First-principles data

We ran r2SCAN+rVV10 on a two-dimensional structure of ReOsO6 and found that its electronic density of states near the Fermi level (within about 0.2 eV) is 0.270 states/eV per atom, its spin polarization near the Fermi level is 26.64 % and its largest single-site spin moment (m_max) is 0.677 Bohr magnetons.